Computed values

- a C dangling bond (backed by three C) with added H near the interface of SiO2 on diamond(111), 0.9 Å into the diamond from interface 1: DFT (r2SCAN) (remark: one site in one model; a lower structure may be missing; not checked against measurements) E_bind of H (isolated-atom reference, positive = stable against loss of the atom), same charge 0 with and without the atom 4.47 eV, binding energy (positive if bound) relative to a free H atom (Fermi level at the VBM of diamond) 4.47 eV, binding energy (positive if bound) relative to a free H atom (Fermi level at mid-gap of diamond) 4.47 eV, binding energy (positive if bound) relative to a free H atom (Fermi level at the CBM of diamond) 2.77 eV
- substitutional Sb on the Ru site in amorphous Ru72B28, averaged over sites: RPBE on r²SCAN geometries (remark: not checked against measurements; a learned potential made the glass; some hops differ from the host atom's; sites were chosen for an easy hop of the host's atom) defect-pair binding energy with a neighbouring V_Ru (positive: attractive, negative: repulsive) 0.51 eV
- amorphous InGaZnO4 cooled from the melt at 3 K/ps, O atom (of those within 4 Å) whose 1s level changes most at an O vacancy (charge +2): r²SCAN with half a core hole (remark: such values missed their lab check; a learned potential made the glass; some sites aren't minima in HSE06; some sites include a lasting rearrangement of the glass) ⟨E_onset⟩ of the O K edge (mean of 3 sites coordinated to 3 In, σ_abs = 0.25 Mb, broadening 1 eV, aligned to exp. ZnO peak) 530.62 eV, O K-edge onset for O bonded to 1 In + 2 Ga + 1 Zn (σ = 0.25 Mb, 1 eV broadening, calibrated to expt. ZnO peak, avg. of 3 sites) 532.26 eV, O K-edge onset for O bonded to 1 In + 1 Ga + 1 Zn (σ = 0.25 Mb, 1 eV broadening, calibrated to expt. ZnO peak, avg. of 4 sites) 531.79 eV, O K-edge onset for O bonded to 1 In + 1 Ga + 2 Zn (σ = 0.25 Mb, 1 eV broadening, calibrated to expt. ZnO peak, avg. of 4 sites) 531.91 eV, centre of gravity of the oxygen K-edge absorption spectrum over 528–548 eV, with 1 eV broadening and calibration to the measured peak of ZnO, averaged across 38 sites 538.72 eV, normalized first moment of the O K-edge XAS over 528–548 eV (1 eV broadening, energy axis aligned to the experimental ZnO peak, lowest of 38 sites) 537.91 eV
- amorphous In-Ga-Zn oxide (In:Ga:Zn = 1:2:1), H atom (of a hydroxyl; nearest O at 1.001 and 1.65 Å; its O has Ga at 1.89 Å (which has 5 O), Ga at 2.05 Å (5 O)) at interstitial H (charge +1; as a hydroxyl; nearest metals Ga at 2.4 Å, Ga at 2.4 Å, Zn at 2.6 Å, Zn at 2.7 Å and In at 2.8 Å): DFT (r2SCAN) (remark: such values missed their lab check, which had only other elements; a learned potential made the glass) ²H quadrupole coupling constant C_Q 0.187 MHz, electric-field-gradient (EFG) asymmetry η 0.09
- ZrHfO4 (Pc, No. 7), pair made of an O vacancy and Sc substituting for Hf (V_O–Sc_Hf), polar orthorhombic phase, Hf and Zr in alternate (001) planes, charge 0, spin 1/2, on the O site with 2 Hf and 1 Zr at a mean 2.11 Å, about C1 symmetry, nucleus: O with 2 Hf at 2.02 to 2.20 Å and 1 Zr at 2.15 Å, 4.06 Å from the atom with the most spin: DD-PBE0 on HSE06 geometries ¹⁷O Fermi contact term -7.76 MHz, axial component of the ¹⁷O hyperfine tensor, (A∥ − A_iso)/2 -2.03 MHz, ¹⁷O quadrupole coupling constant 1.64 MHz, local spin population from Voronoi analysis 0.038 electrons
- H:Si0.5Ge0.5(100)-(2×1) with both atoms of every dimer singly H-terminated, surface Si atom (bonded to 3 Ge, and to B of the adsorbate; level with the adsorbate-free surface's top heavy atom) beside the adsorbed product of the step Si-H* + BCl3 → Si-BCl2* + HCl, coverage = 0.82/nm2: PBEsol ΔSCF on r²SCAN+rVV10 geometries (remark: its lab check passed, but had no case like this; one random arrangement of the alloy; the product may have lower forms) EB(Si 2p3/2) (adsorbate-free surface E_vac = 0, calibrated to one experimental line) 104.04 eV, Si 2p3/2 binding energy shift relative to the substrate peak -0.04 eV
- amorphous In-Ga-Zn oxide (In:Ga:Zn = 1:4:1), Ga atom (bonded to 4 O and 1 H; to 4 O without the defect; 2.12 Å from the defect) at interstitial H (charge -1; as H on metal; nearest metals Ga at 1.6 Å, Ga at 2.1 Å, In at 3.1 Å, Ga at 3.3 Å and Ga at 3.4 Å): DFT (r2SCAN) (remark: not checked against measurements; a learned potential made the glass; usually not the lowest form at this charge; includes a lasting rearrangement of the glass; without the cell's charged background, about 0.2 eV higher per unit of positive charge; with the core hole its sign may differ) initial-state ΔBE(Ga 1s) vs. the Ga mean in the defect-free film 0.01 eV, Ga 1s binding energy shift in the initial-state approximation, relative to the same atom without the defect -0.23 eV
- cubic Y2O3 (Ia-3, No. 206), H interstitial (H_i), total magnetization (μB): 0 for q = +1, 1 for q = 0: DFT (r2SCAN) (remark: one charge is never the lowest (negative U)) mass-weighted atomic displacement between the relaxed +1 and 0 charge states 2.85 amu^½ Å, largest atomic displacement between the +1 and 0 charge states 0.15 Å
- anatase-phase TiO2 in which carbon replaces 1 of the titanium atoms in 16 formula units, stress-free, space group P1, the ideal anatase cell's axes a ≤ b, single domain at 0 K and fixed strain: DFT (LDA) (remark: the same calculation in r2SCAN+rVV10 missed its lab check; the cell is polar, so this may be a frozen ferroelectric's response) differential permittivity along b averaged over fields from −1 to +1 MV/cm 45.4, induced polarisation along the b axis at 1 MV/cm, in the stiffer sense 3.88 μC cm⁻², charged energy density for a b-axis field of 1 MV/cm with the dielectrically stiffer polarity 1.93 J/cm³, ΔPb from 0 to 1 MV/cm (E ∥ b, softer sense) 3.98 μC cm⁻², stored energy density U under an electric field of 1 MV/cm in the more polarizable sense along b 1.99 J/cm³
- ZB InP, pair made of a H interstitial and O substituting for P (H_i–O_P), charge +2, Cs symmetry, local vibrational mode: the 5th highest of 5, in a phonon gap: DFT (r2SCAN) (remark: its lab check passed, but had no case like this; the structure may be metastable in r2SCAN) ν_harm 185 cm-1
- gas-phase proton-transfer reaction Al(C2H5)3 + CH3CH2OH → Al(CH3CH2O)(C2H5)2 + C2H6: ωB97M-V//ωB97X-D3(BJ) ΔH_rxn at 298 K -153.5 kJ/mol, reaction Gibbs free energy (T = 100 °C, p = 1 bar) -150.0 kJ/mol, reaction Gibbs free energy (T = 200 °C, p = 1 bar) -148.6 kJ/mol, reaction Gibbs free energy (T = 300 °C, p = 1 bar) -147.0 kJ/mol, reaction Gibbs free energy (T = 400 °C, p = 1 bar) -145.2 kJ/mol
- 2D SnS (monolayer, SnS prototype), at -2% strain along the zigzag axis with the other axis held, in a form that is relaxed from a start with the two planes slid opposite ways, and the metals close together between the chalcogens, on the polar form's lattice: DFT-PBEsol (remark: not checked against measurements) total energy with respect to the polar structure 421.84 meV per 4-atom cell
- clean In0.5Ga0.5As(110) surface, etch step COF2(g) → COF (on 1 As) + F (on 1 In) (COF2 breaking its C-F bond), A_cell = 1.46 nm²: rev-vdW-DF2//r²SCAN+rVV10 (remark: not checked against measurements; the adsorbed state is a chemically bound adduct; the alloy is an ordered stand-in; the path starts from an adduct) ΔE_ads prior to reaction (< 0 when bound) -0.51 eV
- zinc-blende GaSb, Bi substituting for Ga (Bi_Ga): hybrid DFT (HSE06) nearest-neighbor Bi-Sb distance (charge state +2) 2.87 Å, Bi dopant offset from the lattice site at q = +2 0.13 Å, nearest-neighbor Bi-Sb distance (charge state +1) 2.89 Å, Bi dopant offset from the lattice site at q = +1 0.04 Å, nearest-neighbor Bi-Sb distance (charge state 0) 2.93 Å, Bi dopant offset from the lattice site at q = 0 0.64 Å
- Co (Fm-3m), H-O pair (interstitial H and interstitial O), 108-site supercell, 4.31 Å apart, sharing no host neighbours, H beside 6 Co, O beside 6 Co: DFT (r2SCAN) relaxation volume change ΔV_rel on pairing 0.0 Å³, maximum displacement d_max of the host atoms 0.18 Å, partial charge on hydrogen from Bader analysis -0.33 e, closest H-Co contact 1.79 Å, partial charge on oxygen from Bader analysis -1.16 e, closest O-Co contact 1.92 Å
- aqueous conversion of [Ni(C3H4N2)2(OH)(H2O)3]⁺ (octahedral, triplet, ligand bound by 2 ring N, protonated at ring N ×2) to [Ni(C3H4N2)2(OH)(H2O)]⁺ (square planar, singlet, ligand bound by 2 ring N, protonated at ring N ×2), balanced by liquid water; ligand, in any protonation state: imidazole: r²SCAN-D4/SMD//B3LYP-D4 with no outer waters (remark: not checked against measurements) standard Gibbs energy change (ΔG°, 25 °C) 35.6 kJ/mol
- TaSi2 (P6_222, No. 180), Sc substituting for Ta (Sc_Ta): RPBE on r²SCAN geometries (remark: not checked against measurements) Sc impurity formation energy, referenced to bulk Sc and bulk Ta 0.16 eV
- AlSc (Pm-3m, No. 221), In substituting for Al (In_Al), chemical potentials bounded by the elemental phases or spontaneous vacancy formation, competing compounds not considered: RPBE on r²SCAN geometries (remark: not checked against measurements) defect formation energy of dissolved In, Sc-rich chemical potentials, bulk In reference -0.58 eV, defect formation energy of dissolved In, Al-rich chemical potentials, bulk In reference 0.28 eV
- wurtzite ZnO (P63mc), Cu on Zn's site next to Ga on Zn's site, in its lowest form at each charge: HSEsol (remark: not checked against measurements) relaxation volume in charge state +1 with the Fermi level at the valence band maximum 0.7 Å³, relaxation volume in charge state +1 with the Fermi level at the conduction band minimum 3.1 Å³, rate of change of the formation energy with equibiaxial tensile strain in (001), charge +1, Fermi level at the top of the valence band -50 meV/%, strain sensitivity of the defect formation energy under [100] uniaxial tensile stress, signed minimum over orientations (q = +1, Fermi level at VBM) -27 meV/%, max ∂E_form/∂ε for [100] uniaxial stress, tension positive, maximum taken over orientations, charge state q = +1, εF = VBM -6 meV/%
- monoclinic ZrO2 (P2_1/c, No. 14), pair made of Ti substituting for Zr and Hf substituting for Zr (Ti_Zr–Hf_Zr), charge 0, atom: Hf with 7 O at 2.06 to 2.24 Å, part of the defect: PBEsol ΔSCF on r²SCAN geometries (remark: such values missed their lab check, which had only other elements; the frozen core may make Hf's shifts 10 to 20% too large) Hf 4f core-level binding energy shift relative to substitutional Hf on the Zr site in charge state 0 -0.05 eV
- fluorinated monoclinic HfO2(-111) surface (18.3 F/nm²), F atom (bonded to C, and to Hf of the surface) of intact adsorbed hexafluorobutadiene, coverage = 0.76/nm2: r²SCAN on r²SCAN+rVV10 geometries (remark: the surface is metastable, as it has a lower form) Bader atomic charge q(F) in the electronic ground state -0.67 e, final-state Bader charge of F, including the core-hole charge 0.03 e, gain in QTAIM electron population of the adsorbate due to the core hole (exaggerates the charge transfer) 0.06
- a Si dangling bond (backed by one Ge, one O and one Si) near the interface of HfO2/SiO2 on Si0.5Ge0.5(001) strained to Si, 0.7 Å into the Si0.5Ge0.5 from interface 1, the upper (001) face of Si0.5Ge0.5 against SiO2, total charge 0, reaction: Si• + NH3 → Si-NH2 + H: DFT (r2SCAN) (remark: one path at one site in one model; the released atom ends up bonded, not free; only H's modes are counted; not checked against measurements) ΔE_ZPE‡ (forward, H) -0.265 eV, zero-point energy contribution to the forward reaction barrier for deuterium -0.188 eV, zero-point correction to the reverse barrier with hydrogen -0.160 eV, ZPE(transition state) − ZPE(final state) for deuterium -0.113 eV, ZPE correction to the reaction energy (H) -0.105 eV, zero-point energy contribution to ΔE of reaction, with deuterium -0.074 eV
- bixbyite In2O3 (Ia-3, No. 206), pair made of a H interstitial and N substituting for O (H_i–N_O), total magnetization (μB): 0 for q = +2, 1 for q = +1, metastable minimum for q = +2: hybrid DFT (HSE06) (remark: one charge is never the lowest (negative U); a lower electronic state was found; from an extrapolated curve; such values missed their lab check) structural relaxation energy of the q = +1 state from the atomic positions of the q = +2 state 3.39 eV
- decomposition of CH3CH2CH2* into CH3CH2CH* and H* over the Mo/Si-terminated (110) facet of MoSi2 in its tetragonal phase: r²SCAN+rVV10//rev-vdW-DF2 (remark: the same calculation in rev-vdW-DF2 missed its lab check) transition-state energy relative to the adsorbed reactant 0.66 eV